Simulation summary

Task: estimate the DFT (PBE) result for cesium lithium tantalum oxide (CsLiTa2O6) [R3m, no. 160] (remark: doubtful: it includes the strain energy of another functional's geometry).
Answer: E_form -2.4 eV per atom